{"compound": "monoclinic Ba2LaAg5S6", "space_group": "C2/m", "system": "point defect H_i, under the most favorable growth conditions for the defect", "method": "r2SCAN with HSE06 band edges", "formation energy with Fermi level at valence band top (charge +1) [eV]": 0.54, "formation energy with Fermi level at valence band top (charge 0) [eV]": 2.58, "formation energy with Fermi level at valence band top (charge -1) [eV]": 3.43}
{"compound": "BaAl2Sb2O7", "space_group": "R32", "system": "Si on Al's site, in the growth that favours it most", "method": "r2SCAN with HSE06 band edges", "formation energy with Fermi level at valence band top (charge +1) [eV]": -2.00, "formation energy with Fermi level at valence band top (charge -1) [eV]": 5.59}
{"compound": "orthorhombic Ag2SnSe2S", "space_group": "Cmc2_1", "system": "point defect V_S, under the most favorable growth conditions for the defect", "method": "r2SCAN+rVV10 with HSE06 band edges", "formation energy with Fermi level at valence band top (charge -2) [eV]": 2.67}
{"compound": "orthorhombic BaAl4S7", "space_group": "Pmn2_1", "system": "point defect Al_S, 4b position, fractional coordinates 0.25, 0.17, 0.03, optimal growth conditions for forming the defect", "method": "r2SCAN with HSE06 band edges", "remark": "further charges may be stable", "formation energy with Fermi level at valence band top (charge -3) [eV]": 12.71}
{"compound": "orthorhombic CuHgSeBr", "space_group": "Pmma", "system": "point defect O_Br, 2e site (0.25, 0, 0.49), in equilibrium with the decomposition products of the host", "method": "r2SCAN+rVV10 with HSE06 band edges", "remark": "further charges may be stable", "formation energy with Fermi level at valence band top (charge +1) [eV]": 2.71, "formation energy with Fermi level at valence band top (charge 0) [eV]": 1.76, "formation energy with Fermi level at valence band top (charge -1) [eV]": 2.21}
{"compound": "HoCuS2", "space_group": "Pnma", "system": "Cl on S's site, site 4c at 0.3 0.25 0.26, in the growth that favours it most", "method": "r2SCAN with HSE06 band edges", "remark": "further charges may be stable", "formation energy with Fermi level at valence band top (charge +1) [eV]": -0.45, "formation energy with Fermi level at valence band top (charge -1) [eV]": 4.67, "formation energy with Fermi level at valence band top (charge -3) [eV]": 10.76}
{"compound": "calcium-ferrite-type CaCo2O4", "system": "point defect Cl_O, 4c site (0.3, 0.25, 0.85), most favorable growth conditions for this defect", "method": "r2SCAN with HSE06 band edges", "remark": "further charges may be stable", "formation energy with Fermi level at valence band top (charge +1) [eV]": 1.28, "formation energy with Fermi level at valence band top (charge 0) [eV]": 3.71}
{"compound": "Ca3Ga2N4", "space_group": "C2/c", "system": "Ga on N's site, site 8f at 0.12 0.33 0.02, in the growth that favours it most", "method": "r2SCAN with HSE06 band edges", "remark": "further charges may be stable", "formation energy with Fermi level at valence band top (charge -2) [eV]": 8.84}
{"compound": "tetragonal lanthanum arsenate", "space_group": "I4_1/a", "system": "point defect F_O, under the most favorable growth conditions for the defect", "method": "r2SCAN with HSE06 band edges", "formation energy with Fermi level at valence band top (charge +1) [eV]": -1.90, "formation energy with Fermi level at valence band top (charge 0) [eV]": 1.75, "formation energy with Fermi level at valence band top (charge -1) [eV]": 4.94}
{"compound": "Cd2BeO3", "space_group": "Cmc21", "system": "interstitial O, in the growth that favours it most", "method": "r2SCAN with HSE06 band edges", "formation energy with Fermi level at valence band top (charge +2) [eV]": 2.39, "formation energy with Fermi level at valence band top (charge +1) [eV]": 1.85, "formation energy with Fermi level at valence band top (charge 0) [eV]": 2.63, "formation energy with Fermi level at valence band top (charge -1) [eV]": 5.35, "formation energy with Fermi level at valence band top (charge -2) [eV]": 7.66}
{"compound": "ThNI", "space_group": "P4/nmm", "system": "Nb on Th's site, in the growth that favours it most", "method": "r2SCAN+rVV10 with HSE06 band edges", "formation energy with Fermi level at valence band top (charge +1) [eV]": -0.04, "formation energy with Fermi level at valence band top (charge 0) [eV]": 1.77, "formation energy with Fermi level at valence band top (charge -1) [eV]": 5.04, "formation energy with Fermi level at valence band top (charge -2) [eV]": 8.77, "formation energy with Fermi level at valence band top (charge -3) [eV]": 13.07}
{"compound": "rhombohedral La2MgNiO6", "space_group": "R-3", "system": "point defect V_Ni, under the most favorable growth conditions for the defect", "method": "r2SCAN with HSE06 band edges", "remark": "further charges may be stable", "formation energy with Fermi level at valence band top (charge +2) [eV]": 4.98, "formation energy with Fermi level at valence band top (charge +1) [eV]": 5.81, "formation energy with Fermi level at valence band top (charge 0) [eV]": 6.68, "formation energy with Fermi level at valence band top (charge -1) [eV]": 8.10, "formation energy with Fermi level at valence band top (charge -2) [eV]": 9.41, "formation energy with Fermi level at valence band top (charge -3) [eV]": 10.82}
{"compound": "tetragonal ordered Mg0.75Zn0.25O", "space_group": "P4/mmm", "system": "point defect N_O, Wyckoff 1d, x = 0.5, y = 0.5, z = 0.5, most favourable chemical potentials for this defect", "method": "r2SCAN with HSE06 band edges", "formation energy with Fermi level at valence band top (charge +1) [eV]": 1.75, "formation energy with Fermi level at valence band top (charge 0) [eV]": 2.73, "formation energy with Fermi level at valence band top (charge -1) [eV]": 4.32}
{"compound": "tetragonal ordered Cd0.5Zn0.5Te", "space_group": "P-4m2", "system": "point defect V_Cd, under the most favorable growth conditions for the defect", "method": "r2SCAN+rVV10 with HSE06 band edges", "formation energy with Fermi level at valence band top (charge +2) [eV]": 2.03, "formation energy with Fermi level at valence band top (charge 0) [eV]": 1.86, "formation energy with Fermi level at valence band top (charge -1) [eV]": 1.96, "formation energy with Fermi level at valence band top (charge -2) [eV]": 2.54}
{"compound": "tetragonal CuHg2GaS4", "space_group": "I-4", "system": "point defect V_Hg, 2c site (0, 0.5, 0.25), most favorable growth conditions for this defect", "method": "r2SCAN with HSE06 band edges", "formation energy with Fermi level at valence band top (charge +2) [eV]": 1.80, "formation energy with Fermi level at valence band top (charge +1) [eV]": 1.90, "formation energy with Fermi level at valence band top (charge 0) [eV]": 1.74, "formation energy with Fermi level at valence band top (charge -1) [eV]": 1.87, "formation energy with Fermi level at valence band top (charge -2) [eV]": 2.07}
{"compound": "K4B10O15(OH)4", "space_group": "C2/c", "system": "Pm on K's site, site 8f at 0.22 0.39 0.35, in the growth that favours it most", "method": "r2SCAN with HSE06 band edges", "formation energy with Fermi level at valence band top (charge +2) [eV]": -3.26, "formation energy with Fermi level at valence band top (charge +1) [eV]": 0.78, "formation energy with Fermi level at valence band top (charge 0) [eV]": 5.93, "formation energy with Fermi level at valence band top (charge -1) [eV]": 11.66, "formation energy with Fermi level at valence band top (charge -2) [eV]": 17.98}